Calculated properties

- gas-phase reaction CrO2(OiPr)2 → CrO2H(OiPr) + Me2CO: transition-state theory on CCSD(T)//PBE0-D3(BJ) (remark: not checked against measurements) log10 of the high-pressure rate constant in s⁻¹ (200 °C) -6.3, log10 of the high-pressure rate constant in s⁻¹ (300 °C) -2.8, log10 of the high-pressure rate constant in s⁻¹ (400 °C) -0.3
- gas-phase dissociative electron attachment e⁻ + Ir(Me-amd)(C2H4)2 → Ir(Me-amd)(C2H4)⁻ + C2H4, Me-amd: N,N'-dimethylacetamidinato: B2GP-PLYP-D3(BJ)//ωB97X-D3(BJ) (remark: not checked against measurements) thermochemical threshold energy at 0 K 1.42 eV
- α-cristobalite SiO2(101) with 4.9 single silanols per nm², O atom (in a molecule with no bond to the surface; bonded to C; accepting 2 H bonds from O) of intact adsorbed acetic acid, coverage 0.61 per nm²: r²SCAN+rVV10 bond length O-C 1.23 Å, shortest hydrogen-bond length from H to its acceptor (accepted from O) 1.66 Å, height above the adsorbate-free surface's top heavy atom 1.2 Å
- dissociative attachment process e + CrH2 → H + CrH⁻ in the gas phase: ωB97M-V//ωB97X-D3(BJ) (remark: not checked against measurements; a ground state's spin is unsure; spin-contaminated) thermochemical threshold energy at 0 K 1.69 eV
- bare p(2×2)-reconstructed Ge(100) surface (buckled dimers), etch step XeF2(g) → 2 F (each on 1 Ge) + Xe (near the surface, with no covalent bond to it) (XeF2 breaking its Xe-F bond), 1.28 nm² cell: r²SCAN+rVV10 (remark: its k-points omit Γ, so the gap may be too wide) highest occupied level of the slab (before the step, relative to vacuum) -4.99 eV, lowest unoccupied level of the slab (before the step, relative to vacuum) -4.57 eV
- Si44O66 model of amorphous SiOₓ with x = 1.5, reaction Si-O + H2O → Si-OH + H-O of one molecule with one Si-O bond, at one 1.65 Å bond picked for a low transition state, with the attacked Si bonded to 3 O and 1 Si, and the leaving O to 2 Si at an angle of 121° to the bond, in the product: r²SCAN+rVV10 (remark: the glass is a bond-switching model) distance from the attacked Si to the leaving O 3.58 Å, distance from the attacked Si to the molecule's O 1.64 Å, distance from the molecule's O to the transferred H 1.70 Å, distance from the leaving O to the transferred H 0.98 Å
- Be-doped rock-salt MgO (6 Be replacing Mg in 16 formula units), lowest arrangement found, stress-free: LDA (remark: not checked against measurements; the rock-salt cell is probably only metastable; the rock-salt cell is far from its ideal form) energy relative to 0.625 rock-salt MgO + 0.375 wurtzite BeO 341.1 meV per formula unit
- beta-Si3N4, chromium interstitial (Cr_{i}), in the lowest form on its migration path: HSE06 (remark: not checked against measurements) relaxation volume (charge +1, Fermi level at the valence band top) 3.2 Å³, relaxation volume (charge +1, Fermi level at the conduction band bottom) 5.4 Å³
- gaseous HfF4(AsH3)⁺, doublet, in loosely held pieces, cation of: (arsine)tetrafluorohafnium: ωB97X-D3(BJ) zero-point energy 0.867 eV
- Ru(0001) with 1.0×10¹⁴ cm⁻² Cl adsorbed on the terrace, etch step *RuOCl + *Cl → RuOCl2(g) (the Ru is an adatom, and takes Cl from the terrace), 1.01 nm² cell: transition-state theory on rev-vdW-DF2//r²SCAN+rVV10 (remark: not checked against measurements; a higher saddle may lie on the way; its electronic state is in doubt; the products lie above the transition state) log10 of the rate constant of crossing the barrier in s⁻¹ (25 °C) -9.9, log10 of the rate constant of crossing the barrier in s⁻¹ (250 °C) 0.1, log10 of the rate constant of crossing the barrier in s⁻¹ (600 °C) 5.4
- amorphous In-Ga-Zn oxide (In:Ga:Zn = 3:1:1), O atom (neighbours Zn at 1.93 Å (which has 4 O), Zn at 1.94 Å (4 O), Zn at 1.96 Å (4 O), In at 2.09 Å (5 O); 2.98 Å from the defect) at an O vacancy (charge +2; the missing O was bonded to 2 In and 2 Zn; nearest metals Zn at 2.2 Å, Zn at 2.7 Å, In at 2.9 Å, Ga at 3.1 Å and Ga at 3.1 Å), 1 eV broadening, energy scale calibrated to ZnO's measured peak: LAK with a full core hole on r²SCAN geometries (remark: such values missed their lab check; a learned potential made the glass) onset of the O K-edge absorption (where the cross-section reaches 0.25 Mb) 531.97 eV, centroid of the O K-edge absorption (over 528 to 548 eV) 538.70 eV, peak energy of the O K-edge absorption (1st of 3 peaks) 533.2 eV, peak energy of the O K-edge absorption (2nd of 3 peaks) 535.4 eV, peak energy of the O K-edge absorption (3rd of 3 peaks) 541.9 eV
- PdBe12 [I4/mmm], r2SCAN structure: r²SCAN + Boltzmann transport with a constant mean free path (remark: this method missed its lab check; the bands' parts of the mean Hall coefficient nearly cancel, so unequal scattering could change even its sign) apparent carrier density from the size of the mean Hall coefficient at 295 K 2.34 ×10²² cm⁻³, Hall mobility at 295 K per nm of mean free path 1.29 cm²/(V s)
- wurtzite ZnO [P63mc], Cu on Zn's site next to a vacancy of Zn, charge -2, spin 1/2, about Cs symmetry, nucleus: Cu with 4 O at 1.82 to 2.08 Å, part of the defect and with the most spin: DD-PBE0 on HSE06 geometries (remark: transition-metal guests' couplings missed their lab check; the orbital term is left out, and may be large) axial ⁶³Cu hyperfine coupling b (A∥ = a + 2b) 279 MHz
- gas-phase dissociative ionization e⁻ + HfBr(NMe2)3 → HfBr(NMe2)2 + NMe2⁺ + 2 e⁻: PBE0-D3(BJ)//ωB97X-D3(BJ) (remark: not checked against measurements; a ground state's spin is unsure; the ion is taken intact, though it has a lower isomer) thermochemical threshold energy at 0 K 12.76 eV
- rutile TiO2, (111) film strained 50% of the way to the lattice of SnO2, space group Cc, the ideal rutile cell's axes a ≤ b: PBEsol (remark: the same calculation in PBEsol on the r2SCAN+rVV10 structure missed its lab check) optical permittivity along a 6.80, optical permittivity along b 6.80, optical permittivity along c 8.41
- wurtzite BeO [P63mc], interstitial H, charge -1, no free-carrier scattering, 1e20 defects/cm³, averaged over directions: r²SCAN + T-matrix and Boltzmann transport (remark: this method missed its lab check on dopants that give free carriers; the defect's scattering is probably a little low) lattice thermal conductivity at 200 K 310 W/(m K), lattice thermal conductivity at 400 K 145 W/(m K), lattice thermal conductivity at 600 K 99.1 W/(m K)
- Br⁺ fragment ion production via e⁻ + SbHBr → SbH + Br⁺ + 2e⁻ in the gas phase: ωB97M-V//ωB97X-D3(BJ) (remark: not checked against measurements) thermochemical threshold energy at 0 K 14.28 eV
- Cl-transfer step from adsorbed AlH2Cl to the W(110) surface, AlH2Cl* → AlH2* + Cl*: optB88-vdW//rev-vdW-DF2 (remark: this method puts whole depositions too far uphill) reaction energy (each species adsorbed separately) 0.06 eV
- amorphous form of InGaZnO4, Zn atom (bonded to 4 O; to 5 O without the defect; 2.44 Å from the defect) at an O vacancy holding two H (charge +2; as one H on metal and a hydroxyl; the missing O was bonded to 3 In and 1 Zn; nearest metals In at 2.0 Å, In at 2.3 Å, In at 2.4 Å, Zn at 2.4 Å and Zn at 3.0 Å): LAK on r²SCAN geometries (remark: such values missed their lab check; a learned potential made the glass) quadrupole coupling C_Q of ⁶⁷Zn 22.3 MHz
- AlN, nitrogen-site silicon (Si_{N}), charge +1, spin 1, about Cs symmetry, nucleus: Al with 4 N at 1.86 to 2.27 Å and 1 Si at 2.41 Å, 2.41 Å from the atom with the most spin: r²SCAN on HSE06 geometries (remark: the isotropic part lacks core polarization) isotropic ²⁷Al hyperfine coupling a -4.72 MHz, axial ²⁷Al hyperfine coupling b (A∥ = a + 2b) 6.77 MHz
- Al2O3 film on the GaN(0001) substrate, Ga atom (bonded to 4 N at 1.95 to 1.97 Å; 3.7 Å from the defect's centre; 1.6 Å into the GaN from the interface at the N face (000-1) of GaN) at interstitial H (charge +1; 2.3 Å into the GaN from the interface at the N face (000-1) of GaN) in a stack: PBEsol ΔSCF on HSE06 geometries (remark: atoms' shifts narrowly missed their lab check; one small model of the interface; the glass has partly ordered) core-level Ga 2p binding-energy shift (relative to the same atom without the defect) 0.28 eV, initial-state part of the Ga 2p shift (relative to the same atom without the defect) 0.28 eV, final-state (screening) part of the Ga 2p shift (relative to the same atom without the defect) 0.00 eV
- H-transfer step from adsorbed CH2CHCHCH2O to the Rh(111) surface, CH2CHCHCH2O* → CH2CHCHCHO* + H*: r²SCAN+rVV10//rev-vdW-DF2 (remark: not checked against measurements; the slab's lower magnetic state isn't used) reaction energy (each species adsorbed separately) -0.65 eV
- surface reaction SiH3SiHSiH3_ads → SiH3SiH_ads + SiH3_ads on C54 TiSi2(111), Si termination: harmonic transition-state theory on RPBE//rev-vdW-DF2 (remark: the saddle has no imaginary mode on a rigid slab) log10 of the forward rate constant in s⁻¹ (200 °C) 5.6, log10 of the forward rate constant in s⁻¹ (300 °C) 6.4, log10 of the forward rate constant in s⁻¹ (400 °C) 7.0, log10 of the backward rate constant in s⁻¹ (300 °C, per site at unit coverages) 5.4
- CF2 on pristine rutile-type TiO2(110), coverage 0.87 per nm², intact: r²SCAN+rVV10 net Bader charge on the adsorbate 0.11 e, vacuum level shift on adsorption 0.36 eV
- Ce-doped polar orthorhombic HfO2 (Pca2₁) with Ce on 25% of cation sites, stress-free, one quasi-random Hf24Ce8O64 cell, single domain, axis 1 the long one and 3 along the polarization as counted from fluorite: PBEsol (remark: not checked against measurements) elastic constant C11 330 GPa, elastic constant C22 379 GPa, elastic constant C33 376 GPa, elastic constant C23 146 GPa, elastic constant C13 126 GPa, elastic constant C12 145 GPa
- amorphous form of Ga2O3, O atom (bonded to 3 Ga; 2.31 Å from the defect) at an O vacancy holding one H (charge -1; as H on metal; the missing O was bonded to 4 Ga; nearest metals Ga at 1.9 Å, Ga at 2.1 Å, Ga at 2.2 Å, Ga at 2.3 Å and Ga at 3.2 Å): HSE06 on r²SCAN geometries (remark: such values missed their lab check; a learned potential made the glass; metals trap two of the electrons, and in HSE06 such forms are almost never as stable as charge +1) quadrupole coupling C_Q of ¹⁷O 5.10 MHz
- SiBCN glass (H atomic fraction 8%, model stoichiometry Si28B24N54C8H10), reaction B-C + NH3 → B-NH2 + H-C of one molecule with one B-C bond, at one 1.72 Å bond picked for a low transition state, with the attacked B bonded to 1 N and 2 C, and the leaving C to 4 B at angles of 87°, 109° and 119° to the bond: r²SCAN+rVV10 (remark: the glass is a bond-switching model; this glass's gap and easiest reactions may be those of defects) zero-point correction to the energy of the molecule beside the bond before it reacts (relative to the free gas and the empty glass) 0.17 eV, zero-point correction to the transition-state energy (relative to the free gas and the empty glass) 0.05 eV, zero-point correction to the reaction energy (from the free gas and the empty glass) 0.14 eV
- monoclinic P21/c HfO2 with 3.12% cation-site Sr doping and 1.56% of O sites vacant for charge compensation, clamped to the polar phase's (001) plane at -2% biaxial strain, in its own lowest orientation, one quasi-random Hf31SrO63 cell: r2SCAN (remark: not checked against measurements) energy relative to the polar Pca21 film -36.7 meV per formula unit
- wurtzite AlN doped with 8.33% La on the cation sites, (0001) film at -3% biaxial strain, one quasi-random Al44La4N48 cell, uniform polarization reversal through the layered hexagonal structure: r²SCAN+rVV10 (remark: not checked against measurements) switching barrier 581.7 meV per formula unit, energy of the reversed state relative to the start, with the dopants left in place 0.3 meV per formula unit, spontaneous polarization (half the charge switched along c) 141.9 μC/cm²
- the reaction HCN* → CN* + H* on Si-terminated TaSi2(10-12): harmonic transition-state theory on rev-vdW-DF2 (remark: this method missed its lab check on barriers; the surface itself rearranges) log10 of the forward rate constant in s⁻¹ (200 °C) 3.6, log10 of the forward rate constant in s⁻¹ (300 °C) 5.4, log10 of the forward rate constant in s⁻¹ (400 °C) 6.7, log10 of the backward rate constant in s⁻¹ (300 °C, per site at unit coverages) 7.4, log10 of the reaction probability per collision from the gas (300 °C) 0.0
- Al adatom on Al/Cu-terminated θ-CuAl2(101), top atoms shifted to the lowest form found in the cut's own cell: r2SCAN (remark: not checked against measurements; this form of the face wouldn't be stable in equilibrium; the path runs obliquely to this direction) Vineyard attempt frequency (across [-1-11]) 75 THz, magnitude of the saddle's imaginary frequency (across [-1-11]) 1.8 THz
- 4H-SiC [P63mc, hexagonal], titanium interstitial (Ti_{i}), 4H polytype, charge +1, spin 3/2, about C3v symmetry, nucleus: Ti with 6 C at 2.12 to 2.34 Å and 6 Si at 2.22 to 2.47 Å, part of the defect and with the most spin: HSE06 (remark: transition-metal guests' couplings missed their lab check; much of the isotropic part may be the PAW potential's error; the orbital term is left out, and may be large) isotropic ⁴⁷Ti hyperfine coupling a 18.5 MHz